the gas-phase dissociative ionization e⁻ + GeMe3(dmp) → GeMe2(dmp) + CH3⁺ + 2 e⁻, dmp: 3-dimethylaminopropyl / PBE0-D3(BJ)//ωB97X-D3(BJ) (remark: not checked against measurements) / thermochemical threshold energy at 0 K: 13.27 eV
clean Ir(111), surface Ir atom (bonded to 9 Ir, and to W of the adsorbate; level with the adsorbate-free surface's top heavy atom) beside the adsorbed product of the step W(CO)6 → W(CO)5* + CO*, adsorbed at an areal density of 0.98/nm² / RPBE ΔSCF on r²SCAN+rVV10 geometries (remark: its lab check passed, but had no case like this; the product may have lower forms) / core-level Ir 4f7/2 binding energy (from the Fermi level, calibrated to one measured line): 60.42 eV / core-level Ir 4f7/2 binding-energy shift (relative to the substrate's own line): -0.38 eV
P at the coincidence interface of Cu(111) with N-terminated wurtzite AlN(000-1), one solute atom per 0.72 nm², matched at 13:9 surface cells, rotated by 13.9°, AlN strained by -2.2% and -2.2% / DFT (r2SCAN) (remark: not checked against measurements; an idealized interface, with no sites tried inside the AlN; the cell's two interfaces act on each other across the thin layer; the fracture surfaces are metastable; the conductor would break within itself first) / free-surface segregation energy from a substitutional site in bulk Cu (negative if bound) (solute on the Cu fracture surface): -1.74 eV
TaSi$_2$ (P6$_2$22), vanadium on the Ta site / PBEsol on r²SCAN geometries (remark: not checked against measurements) / solution energy (against bulk V and bulk Ta): 0.19 eV
diamond cubic Si (Fd$\bar{3}$m), defect pair of a Si interstitial and a substitutional Bi impurity, charge 0, spin 1/2, about Cs symmetry, nucleus: Si with 4 Si at 2.33 to 2.37 Å, 5.27 Å from the atom with the most spin, mean of 2 alike / DD-PBE0 on HSE06 geometries / net spin on the atom (in its Voronoi cell): 0.014 electrons
B3 AlSb, Re on the Al site / DD-RSH-CAM / highest stable charge: 1 e / lowest stable charge: -1 e
Ag at the Σ9 symmetric tilt grain boundary with [1$\bar{1}$0] tilt axis and (221) habit plane in fcc Rh, solute on the Rh site 0.6 Å away from the interface plane, boundary area of 0.87 nm² per solute atom / DFT (r2SCAN) (remark: this method missed its lab check) / segregation energy from a substitutional site in bulk Rh (negative if bound): -0.08 eV
ScF$_3$(100), fivefold site, ligand transfer F* + In(CH3)3 → CH3* + InF(CH3)2, which hands CH3 to a top Sc atom (originally bonded to 5 F), 1.62 nm² surface cell / r²SCAN+rVV10 (remark: the product has a lower form) / zero-point correction to the reaction energy (from the separated reactants to the separated products): -0.04 eV
reaction Ru(dmpd)2* → Ru(CH$_3$C(CH)CHC(CH$_2$)CH$_3$)(dmpd)* + H* on Ru(10$\bar{1}$5) precovered with 5.9 NH per nm², 1.69 nm² cell, dmpd: 2,4-dimethylpentadienyl / harmonic transition-state theory on r²SCAN+rVV10//rev-vdW-DF2 (remark: the same calculation in rev-vdW-DF2 missed its lab check on clean surfaces' barriers; the layer rearranges into a higher form than its reference, and a lower one may exist; the search may have missed a lower arrangement of the layer; may be too fast, as any rise to the separated fragments isn't counted) / log10 of the forward rate constant in s⁻¹ (200 °C): 11.7 / log10 of the forward rate constant in s⁻¹ (300 °C): 11.9 / log10 of the forward rate constant in s⁻¹ (400 °C): 12.1 / log10 of the reaction probability per collision from the gas (300 °C, if the layer doesn't block it): 0.0
corundum (Al$_2$O$_3$), defect pair of Zr on the Al site and Ge on the Al site, minimum-energy configuration at every charge state / DFT (r2SCAN) (remark: the supercell may bias an open shell's anisotropy; not checked against measurements) / lowest principal value of the elastic dipole (positive if it expands the crystal) (charge -1, Fermi level at the valence band top): 19.4 eV / middle principal value of the elastic dipole (positive if it expands the crystal) (charge -1, Fermi level at the valence band top): 48.8 eV / highest principal value of the elastic dipole (positive if it expands the crystal) (charge -1, Fermi level at the valence band top): 48.8 eV
amorphous indium-zinc oxide (2:1 In:Zn), O atom (bonded to 4 In at 2.13 to 2.41 Å) (the higher in coupling of 2 such), quenched, defect-free, sample ID 7 / r²SCAN with semicore states (remark: such values missed their lab check; a learned potential made the glass) / quadrupole coupling C_Q of ¹⁷O: 1.86 MHz
o-HfO$_2$ (Pca2$_1$), defect pair of Sc on the Hf site and N on the O site, charge +1, spin 1/2, on the O site with 3 Hf at a mean 2.10 Å, about C1 symmetry, nucleus: Hf with 7 O at 2.09 to 2.29 Å, 3.08 Å from the atom with the most spin / r²SCAN on HSE06 geometries (remark: the electron may be partly the host's own; the isotropic part lacks core polarization) / isotropic ¹⁷⁷Hf hyperfine coupling a: 27.5 MHz / axial ¹⁷⁷Hf hyperfine coupling b (A∥ = a + 2b): 2.40 MHz
BP (F-43m) with Se on 1.56% of the P sites (6.7×10²⁰ cm⁻³), periodic array of neutral dopants, at the undoped r2SCAN lattice / DFT (r2SCAN) (remark: the same calculation in HSE06 missed its lab check) / change from spin-orbit coupling in the optical effective mass (undoped host with as many electrons in rigid bands): 0.0 %
H-terminated Ge(001)-(2×1) except at the reaction site, reaction F* + H* → HF(g) (recombinative desorption) at the two atoms of one dimer (Ge-F and Ge-H), 2.56 nm² surface cell / HSE06-D3(BJ)//r²SCAN+rVV10 with a ωB97M-V cluster correction (remark: r2SCAN+rVV10 missed its lab check on barriers) / activation barrier: 1.97 eV / reverse barrier (from the adsorbed products): 0.48 eV
regular O atom near the interface of amorphous SiO$_2$ on β-Ga$_2$O$_3$($\bar{2}$01), 0.4 Å into the amorphous SiO2 from interface 1, total charge +1, reaction: O-H → H on another O, sought towards the channel's middle / HISS (remark: one path at one site in one model; the reactants have a lower arrangement; not checked against measurements) / forward barrier: 1.21 eV / reaction energy (final less initial state): 0.68 eV
4H-SiC (P63mc), Mg on Si's site next to Sc on Si's site, 4H polytype, charge 0, spin 3/2, on the hexagonal site of Si and the quasi-cubic site of Si, about Cs symmetry, nucleus: C with 2 Si at 1.82 Å, 1 Mg at 2.08 Å and 1 Sc at 2.10 Å, with the most spin / hybrid DFT (HSE06) (remark: the ground state is unsure) / principal ¹³C hyperfine value (smallest in size): -3.09 MHz / principal ¹³C hyperfine value (middle in size): -4.22 MHz / principal ¹³C hyperfine value (largest in size): 50.0 MHz / core-polarization part of the isotropic ¹³C hyperfine coupling: -22.1 MHz